## Cu2LuS4Sc (space group Pm)
r2SCAN meta-GGA results
density: 5.27 g/cm³
energy above competing phases: 3 meV/atom
cohesive energy: 5.02 eV/atom